{"formula": "hexagonal RbAu5", "sg": "No. 191", "case": "DFT-r2SCAN optimised crystal structure", "xc": "DFT-PBEsol", "Sharvin conductance per unit area through the (0001) plane [×10¹⁵ S/m²]": 0.428, "Sharvin conductance per unit area through the (10-10) plane [×10¹⁵ S/m²]": 0.342, "Sharvin conductance per unit area through the (11-20) plane [×10¹⁵ S/m²]": 0.347, "Sharvin conductance per unit area through the (10-11) plane [×10¹⁵ S/m²]": 0.426}
{"formula": "tetragonal zirconium trialuminide (Al3Zr)", "sg": "No. 139", "case": "randomly distributed substitutional Al on Zr sites, D023 phase, concentration of 12% on the Zr sublattice, or 2.9 per 100 total lattice sites", "xc": "DFT-PBEsol", "N(E_F) [states/(eV atom)]": 0.30}
{"formula": "HfZrO4", "sg": "P-1", "case": "P on Zr's site, an ordered alloy", "xc": "DFT-HSE06", "remark": "the host's gap may be too narrow; this method missed its lab check", "E(+/-) - E_VBM [eV]": 3.22, "E_CBM - E(+/-) [eV]": 2.22}
{"formula": "uncovered (111) face of CoSi2 with a terminal silicon–cobalt–silicon trilayer", "case": "C atom (bonded to 3 H and Al; one of 2 alike) of intact adsorbed AlMe2Cl, surface coverage 0.91 nm⁻²", "xc": "RPBE ΔSCF on r2SCAN+rVV10 geometries", "remark": "its lab check passed, but had no case like this; at best metastable, as a reacted form is lower", "binding energy E_b of the carbon 1s level with respect to the Fermi energy after calibration to one experimental line [eV]": 282.65}
{"formula": "La–Al co-doped polar o-phase Hf0.5Zr0.5O2 (Pca2_1) with La on 3.12% and Al on 3.12% of cation sites, compensated by vacancies on 1.56% of O sites", "case": "no applied stress, Hf15Zr15LaAlO63 quasirandom supercell (one configuration), homogeneous reversal via polar-spacer layer interchange", "xc": "r2SCAN+rVV10", "anion switching displacement relative to the cations (mean) [Å]": 0.514, "mean effective charge of an anion over its switching displacement [e]": -1.96}
{"formula": "Bi in place of Pb at the 180° domain wall on (100) in tetragonal PbTiO3", "case": "with a and b clamped to SrTiO3, charge +1, defect at (0, 0, 0) of the non-polar parent's cell, one defect per 65 Å² of wall, wall moving held flat", "xc": "r2SCAN on r2SCAN+rVV10 geometries", "remark": "not checked against measurements; uncorrected for its images' field, which can attract the wall", "activation energy of the single wall step that crosses the defect, taken in the easier direction [eV]": 0.216, "activation energy for the domain wall to step through the defect (harder direction) [eV]": 0.482}
{"formula": "Ge–Si bond oxidation in Ge(SiH3)2F-SiH3 (SiGe cluster model) by aqueous H2O2", "case": "pathway other than the lowest located, oxidation via two or more elementary steps, 3 additional waters treated explicitly, 1 molar etchant", "xc": "PBE0-D3(BJ)/SMD//B3LYP-D4", "remark": "this method missed its lab check; ωB97M-V's barriers for Ge and SiGe are far above those from measured etch rates", "overall free-energy barrier ΔG‡ (25 °C, largest climb from the reactants or any earlier minimum) [kJ mol⁻¹]": 102.2}
{"formula": "(110)-stacked superlattice of MgO and CaO, both in the sodium chloride structure", "case": "2 and 2 cation planes in turn, stress-free, space group Pmmn, pseudocubic axes a ≤ b, single domain at 0 K and fixed strain", "xc": "DFT-PBEsol", "remark": "not checked against measurements; r2SCAN+rVV10 misses the rise in permittivity seen in real (Be,Mg)O films", "Tr(ε_static)/3": 22.4, "out-of-plane static dielectric constant": 12.8, "static dielectric constant along a": 13.2, "static dielectric constant along b": 13.2, "static dielectric tensor component ε_cc": 40.8}